Calculated properties

BaYTe2 [No. 166]
functional: GGA-PBEsol
E_form: -1.6 eV atom⁻¹